DFT results

Cu (space group No. 225), surface step with line direction [011] on the (100) plane, unreconstructed, monatomic step, from vicinal (11 -1 1), terrace width 13.9 Å / RPBE on rescaled PBEsol geometries (remark: such dipoles came out smaller than the few measured ones) / electric dipole moment of one repeat length of step (positive for work function change ΔΦ < 0): 0.032 D
NiSi₂, close-packed B-type step (triangular microfacet) on the (111) surface, fluorite structure, unreconstructed, terrace ending in a whole Si-Ni-Si layer, one layer high, from the vicinal (221) surface with terraces 11.0 Å wide, second lowest-energy edge termination in PBEsol at midway chemical potentials, whose least coordinated atom is Ni with 4 neighbours, with 1 fewer Si atom per period than the crystal and its terraces would have / RPBE on rescaled PBEsol geometries (remark: rough, as it depends on the slab's thickness; such dipoles came out smaller than the few measured ones) / electric dipole moment of one repeat length of step (positive for work function change ΔΦ < 0): -0.057 D
AlNi (space group No. 221), surface step running in the [011] direction on the (100) facet with aluminum termination, unreconstructed single-layer step, from vicinal (6 -1 1) with terrace width 12.2 Å, most stable edge termination in PBEsol at midpoint chemical potentials, its lowest-coordinated atom being 7-fold coordinated Al, deficient by 1 Al per period relative to the bulk and terraces / r²SCAN+rVV10 on rescaled PBEsol geometries (remark: such dipoles came out smaller than the few measured ones) / electric dipole moment of one repeat length of step (positive for work function change ΔΦ < 0): -0.197 D
TiN (space group No. 225), close-packed step with a square microfacet (A-step) on the N termination of the (111) surface, 1 ML step without reconstruction, from vicinal (223) (w_terrace = 12.0 Å), 2nd most stable step-edge termination at mid-range μ in PBEsol, CN_min = 3 (Ti), ΔN_N = −1.3 per period referenced to bulk and terraces / r²SCAN+rVV10 on rescaled PBEsol geometries (remark: run without spin, though a magnetic state lies lower; such dipoles came out smaller than the few measured ones) / electric dipole moment of one repeat length of step (positive for work function change ΔΦ < 0): 2.184 D
Ru (space group P63/mmc), step along [-12-10] (that of faces tilted towards (0001)) on the (10-11) surface, unreconstructed, terrace ending in a close pair of planes, one layer high, from the vicinal (10-12) surface with terraces 6.0 Å wide, second lowest-energy edge termination in PBEsol, whose least coordinated atom is Ru with 7 neighbours / r²SCAN+rVV10 on rescaled PBEsol geometries (remark: run without spin, though a magnetic state lies lower; such dipoles came out smaller than the few measured ones) / electric dipole moment of one repeat length of step (positive for work function change ΔΦ < 0): 0.208 D
Mo (space group Im-3m), step along [1-10] on the (110) surface, unreconstructed, one layer high, from the vicinal (7 7 -2) surface with terraces 10.9 Å wide / GGA-PBEsol (remark: such dipoles came out smaller than the few measured ones) / electric dipole moment of one repeat length of step (positive for work function change ΔΦ < 0): 0.362 D
AlRu (space group No. 221), surface step with line direction [1-10] on the (110) plane, 1 ML step without reconstruction, from vicinal (4 4 -1) (w_terrace = 11.9 Å), 2nd most stable step-edge termination at mid-range μ in PBEsol, CN_min = 7 (Ru), ΔN_Al = −0.5 per period referenced to bulk and terraces / RPBE on rescaled PBEsol geometries (remark: rough, as it depends on the slab's thickness; such dipoles came out smaller than the few measured ones) / electric dipole moment of one repeat length of step (positive for work function change ΔΦ < 0): -0.003 D
Al (space group No. 225), surface step with line direction [011] on the (100) plane, unreconstructed, monatomic step, from vicinal (3 -1 1), terrace width 4.3 Å / RPBE on rescaled PBEsol geometries (remark: rough, as it depends on the slab's thickness; such dipoles came out smaller than the few measured ones) / electric dipole moment of one repeat length of step (positive for work function change ΔΦ < 0): 0.036 D
MoSi₂, surface step with line direction [1-10] on the (110) plane, C11b structure, unreconstructed, one layer high, from the vicinal (2 2 -1) surface with terraces 15.6 Å wide, second lowest-energy edge termination in PBEsol at midway chemical potentials, whose least coordinated atom is Si with 5 neighbours, stoichiometric / GGA-PBEsol (remark: such dipoles came out smaller than the few measured ones) / electric dipole moment of one repeat length of step (positive for work function change ΔΦ < 0): -0.223 D
Rh (space group No. 225), close-packed B-type step (triangular microfacet) on the (111) surface, unreconstructed, monatomic step, from vicinal (221), terrace width 7.7 Å / r²SCAN+rVV10 on rescaled PBEsol geometries (remark: run without spin, though a magnetic state lies lower; such dipoles came out smaller than the few measured ones) / electric dipole moment of one repeat length of step (positive for work function change ΔΦ < 0): 0.201 D